When Ag2 Ba3 Ga4 in C2/m is calculated with DFT-r2SCAN, the Im ε_inter at ħω = 0.5 eV is 58, the Im ε_inter at ħω = 0.75 eV is 42, the Im ε_inter at ħω = 1 eV is 27, the Im ε_inter at ħω = 1.25 eV is 24, the Im ε_inter at ħω = 1.5 eV is 17 and the Im ε_inter at ħω = 2 eV is 9.9.
We ran DFT-r2SCAN on Ge1 Nb1 in Cmcm and found that its Im ε_inter at ħω = 0.5 eV is 57, its Im ε_inter at ħω = 0.75 eV is 35, its Im ε_inter at ħω = 1 eV is 29, its Im ε_inter at ħω = 1.25 eV is 27, its Im ε_inter at ħω = 1.5 eV is 24 and its Im ε_inter at ħω = 2 eV is 23.